Calculated properties

Compound, Symmetry, System, Functional, Remark, Result
the reaction Ti(CH3CH(CH3)O)(NH)* → Ti(NH)* + CH3CH(CH3)O* on N/Ti-terminated TiN(100), -, -, RPBE//rev-vdW-DF2, this method puts whole depositions too far uphill, "surface reaction energy ΔE, each adsorbate in its own cell 1.46 eV"
porous organosilicate glass (SiCOH) with two methyl groups to three Si (modelled as Si27C18O45H54), -, "reaction Si-O + H2 → Si-H + H-O of one molecule with one Si-O bond, at one 1.63 Å bond picked as typical, with the attacked Si bonded to 3 O and 1 C, and the leaving O to 2 Si at an angle of 133° to the bond", r2SCAN on r2SCAN+rVV10 geometries, the same calculation in r2SCAN+rVV10 missed its lab check on reaction energies; the glass is a bond-switching model, "Δ_rE relative to the infinitely separated molecule and glass, negative if exoergic 1.33 eV"
amorphous SiO2 with 4.1 OH per nm², -, "reaction O-[C3H9Si]* + Hf(OiPr)4 → O-Hf(OiPr)3* + [C3H9Si]OiPr (Hf(OiPr)4 = tetraisopropoxohafnium) at a full inhibitor layer of (dimethylamino)trimethylsilane (bound by SiMe3(NMe2) + H* → SiC3H9* + C2H7N; 2.8 per nm²), 1.45 nm² cell", rev-vdW-DF2//r2SCAN+rVV10, not checked against measurements; an unconfirmed saddle; one patch of a glass that a learned potential made; the slab has a lower form, transition-state energy relative to the separated reactants 1.54 eV; transition-state energy relative to the adsorbed state 2.30 eV
ZnInGaO4, R3m, interstitial Ag, DD-RSH-CAM, a lower state may be missing; this method missed its lab check on levels, "zero-phonon line (ZPL) for electron capture at q = +2 2.97 eV; relaxation energy for electron capture in charge state +2 1.16 eV; ⟨ħω⟩ (e⁻ capture, initial q = +2) 62 meV; lower limit of the Huang-Rhys parameter for electron capture at q = +2 18.6; classical energy barrier to non-radiative electron capture by the defect in charge state +2 0.70 eV; peak emission energy E_em for electron capture at charge +2 (if radiative) 1.80 eV"
unmodified copper (100), -, "ordered monolayer of the alkyne C14H26 (R-C≡CH → RCC* + ½ H2, R = dodecyl), molecular coverage 4.51 nm⁻², 2 per periodic cell", rev-vdW-DF2, this kind of calculation missed its lab check, "coating thickness t (highest atom of the surface before coating to highest atom of the monolayer, H ignored) 13.9 Å"
N1 Ta2, P3̄1m, one O atom captured by the Ta monovacancy, r2SCAN+rVV10 on rescaled r2SCAN geometries, not checked against measurements, log10 of the vacancy-to-host-atom ratio at which half of the oxygen is trapped at 100 °C -21.5; log10 of the vacancy-to-host-atom ratio at which half of the oxygen is trapped at 400 °C -12.3; log10 of the vacancy-to-host-atom ratio at which half of the oxygen is trapped at 800 °C -7.9
the gas-phase dissociation NiFCl → NiF + Cl, -, -, CCSD(T)//ωB97X-D3(BJ), not checked against measurements, "bond strength (BDE, 0 K) 4.20 eV"
gas-phase reaction YCl2(OH) → YCl2 + OH, -, -, CCSD(T)//PBE0-D3(BJ), not checked against measurements, enthalpy of bond dissociation at 298 K 542.1 kJ mol⁻¹
aqueous cleavage of the Si-O bond of Si(OH)2-O in the ring Si(OH)2O(Si(OH)2O) (a cluster model of strained SiO2) by water, -, "in neat water with 3 additional explicit waters, associative route", ωB97M-V/SMD//B3LYP-D4, this method missed its lab check, activation free energy at 25 °C (largest rise from the reactants or any earlier minimum) 16.7 kJ mol⁻¹; log10 of the Eyring rate constant per bond (s⁻¹) in pure water at 25 °C 9.9
"*CCN → *C2 + *N on t-MoSi₂(112) (tetragonal phase, Si-terminated)", -, -, r2SCAN+rVV10//rev-vdW-DF2, the same calculation in rev-vdW-DF2 missed its lab check; a much lower path may exist, "forward barrier E_a,fwd, referenced to the adsorbed reactant 1.86 eV"
gaseous Ti(NEtMe)2, -, name: bis(ethylmethylamido)titanium, ωB97M-V//ωB97X-D3(BJ), -, ground state multiplicity M 3
clean CoSi₂(111) with the surface stacking sequence Si/Co/Si, -, "surface Si atom (bonded to 3 Co and 2 Si, and to Cl and Mo of the adsorbate; 0.1 Å above the adsorbate-free surface's top heavy atom) beside intact adsorbed MoO2Cl2, 0.91 nm⁻² coverage", r2SCAN ΔSCF on r2SCAN+rVV10 geometries, "its lab check passed, but had no case like this; partly dissociated, with a bond stretched by over 18%", "Si 2p3/2 binding energy (referenced to the Fermi level, calibrated to one measured line) 99.71 eV; Si 2p3/2 core-level shift with respect to the substrate line 0.32 eV; Si 2p3/2 XPS shift due to initial-state effects, measured from the substrate's own peak 0.29 eV; relaxation contribution to the Si 2p3/2 chemical shift with respect to the substrate peak 0.03 eV"
bare Au(111), -, "ordered monolayer of the carboxylic acid C9H18O2 (R-COOH → RCOO* + ½ H2, R = octyl), 3.92 molecules per nm², 2 per cell", BEEF-vdW on rev-vdW-DF2 geometries, this kind of calculation missed its lab check; such changes were mostly too negative; without the herringbone reconstruction, work function change upon coating -0.63 eV
monoclinic HfO₂, P2₁/c, "Nᵢ–Hᵢ complex, spin state with total moment 0 μB for defect charge +2 and 1 μB for defect charge +1, metastable form of the defect at charge +1", DD-r2SCAN, one charge is never the lowest (negative U), (+2/+1) double donor level above the valence band 5.53 eV; (+2/+1) double donor level below the conduction band 1.05 eV
a single Sb adatom on monolayer WS2, -, unreacted with the surface, r2SCAN+rVV10, this method missed its lab check, single-atom adsorption strength relative to the gas-phase atom (higher = more strongly bound) 0.23 eV
amorphous indium-gallium oxide (3:1 In:Ga), -, "O atom (bonded to 2 In and 2 Ga at 1.89 to 2.45 Å), defect-free, melt-quenched sample 1", r2SCAN with semicore states, such values missed their lab check; a learned potential made the glass, ¹⁷O QCC (C_Q) 3.11 MHz